{"formula": "nickelphosphide (Ni3P)", "xc": "vdW-DF2", "formation energy from the elements [eV per atom]": -0.22, "expt.": "formation enthalpy = -220 kJ/mol"}
{"formula": "Ni3B", "sg": "Pnma", "xc": "PBE+D3", "formation energy from the elements [eV per atom]": -0.28, "expt.": "formation enthalpy = -88.9 kJ/mol (orthorhombic, 298 K)"}